First-principles data

formula & theory & remark & lg(k_f/s⁻¹) at 200 °C, site-normalised, unit coverages & lg(k_f/s⁻¹) at 300 °C, site-normalised, unit coverages & lg(k_f/s⁻¹) at 400 °C, site-normalised, unit coverages \\
\hline
reaction Al(N(CH3)2)2* + TiCpCl3* → Al(N(CH3)2)2Cl* + TiCpCl2* on Al-terminated γ-TiAl(110) & harmonic transition-state theory on RPBE//rev-vdW-DF2 & may include the slab's own magnetism; close to its periodic image, so may depend on the cell's size; a lower minimum lies just before the saddle & 5.5 & 6.5 & 7.2 \\